Q: What does GGA-PBEsol give for cubic manganese metal [Im$\bar{3}$m] (pressurized to 9 GPa) (remark: doubtful)?
A: The net moment is 0.55 μB per atom.

Task: estimate the GFN1-xTB (tight binding) result for orthorhombic ordered GaP$_{0.25}$As$_{0.75}$ [Amm2].
Answer: volume 23.6 Å³ per atom

Task: estimate the PBEsol+U result for ZnCoF4 [Cmmm].
Answer: volume 11.2 Å³ per atom

Task: estimate the LDA result for VMo3N4 [P2/m] (on the lattice of NbMo3N4).
Answer: density of states within about 0.2 eV of the Fermi level 0.551 states/eV per atom